DFT results

r2SCAN+rVV10 run on C17H11Cl2N3O (space group P-1) finished: energy above the hull (EAH) = 354 meV atom⁻¹, cohesive energy E_c = 5.21 eV atom⁻¹, D_calc = 1.53 g/cc
r²SCAN run on Ti₂WGe₆ (space group C222, #21) finished: volume per atom = 15 A^3/atom
r²SCAN run on Hf₂ZrNi₂Pd₂As₄ (space group Pm, #6) finished: average Bader volume per Hf atom = 13.8 Å^3, average Bader volume per Zr atom = 13.5 Å^3, average Bader volume per Ni atom = 12.7 Å^3, average Bader volume per Pd atom = 18.4 Å^3, average Bader volume per As atom = 20.9 Å^3
HSE06 run on RbBaAlH₆ (space group F-43m, #216) finished: calculated bandgap = 3.9 eV